Ni3Al4 (space group C2/m), palladium atom occupying a nickel lattice site (next to 10 Al and 2 Ni), dopant: Pd, 8.33% | DFT (PBEsol) | D(E) averaged from about 0.4 eV below to about 0.4 eV above EF 0.262 states/eV per atom
hexagonal FeSe (space group P63/mmc), As substituting for Se, 25% As | DFT (r2SCAN) | D(E) averaged from about 0.4 eV below to about 0.4 eV above EF 0.997 states/eV per atom | spin polarisation near the Fermi level -57.04 % | total spin magnetic moment of the cell 11.36 μ_B | largest atomic spin magnetic moment 3.014 μ_B
L12 Ni3Si | DFT (PBEsol) (remark: doubtful) | D(E) averaged from about 0.4 eV below to about 0.4 eV above EF 0.502 states/eV per atom
HfPtSSe3 (space group P3m1) | DFT (LDA) | D(E) averaged from about 0.4 eV below to about 0.4 eV above EF 0.159 states/eV per atom
WMoN2 (space group P3m1), sulfur atom occupying a nitrogen lattice site (site 3 of 4), 25% S-doped, under -1.6% (0001) epitaxial strain | DFT (PBEsol) | D(E) averaged from about 0.4 eV below to about 0.4 eV above EF 0.532 states/eV per atom
Nb3AlC2 (space group P6_3/mmc), gallium atom occupying an aluminum lattice site, dopant: Ga, 25% | LAK | D(E) averaged from about 0.4 eV below to about 0.4 eV above EF 0.279 states/eV per atom
TiNi5BSi2 (space group Amm2) | DFT (PBEsol) | D(E) averaged from about 0.4 eV below to about 0.4 eV above EF 0.604 states/eV per atom
LiInNb2N4 (space group F222) | DFT (PBE) | D(E) averaged from about 0.4 eV below to about 0.4 eV above EF 0.308 states/eV per atom
MnSb (space group P6_3/mmc) | DFT (r2SCAN) | D(E) averaged from about 0.4 eV below to about 0.4 eV above EF 0.405 states/eV per atom | spin polarisation near the Fermi level 9.57 % | largest atomic spin magnetic moment 3.907 μ_B; vs experiment: ordered moment 3.3 μB (powder, for Mn, 293 K, form factor extrapolated to H = 0, neutron diffraction)
Hf3Nb3C5 (space group Cm) | DFT (PBE) | D(E) averaged from about 0.4 eV below to about 0.4 eV above EF 0.295 states/eV per atom
Pt3PdGe2Si2 (space group Pm), Ga substituting for Ge (site 2 of 2), 25% Ga | DFT (r2SCAN) | D(E) averaged from about 0.4 eV below to about 0.4 eV above EF 0.228 states/eV per atom
IrAl3 (space group Pm-3m), manganese atom occupying an iridium lattice site, 1 of 8 replaced | DFT (PBEsol) | D(E) averaged from about 0.4 eV below to about 0.4 eV above EF 0.347 states/eV per atom | spin polarisation near the Fermi level -14.77 % | total spin magnetic moment of the cell 1.882 μ_B | largest atomic spin magnetic moment 2.031 μ_B
NbMoS2Se2 (space group P-6m2), bismuth atom occupying a molybdenum lattice site, 1 of 4 replaced | GFN1-xTB (tight binding) (remark: doubtful: it relaxed to a cell whose proportions differ from the given one's by over 8%) | D(E) averaged from about 0.4 eV below to about 0.4 eV above EF 0.748 states/eV per atom
Zr2CN (space group R-3m) | SCAN | D(E) averaged from about 0.4 eV below to about 0.4 eV above EF 0.238 states/eV per atom
TiNbO4 (space group Cmmm) | RPBE (remark: doubtful) | D(E) averaged from about 0.4 eV below to about 0.4 eV above EF 0.498 states/eV per atom
Ni4AgCuSb2 (space group P4/mmm) | DFT (PBEsol) | D(E) averaged from about 0.4 eV below to about 0.4 eV above EF 0.546 states/eV per atom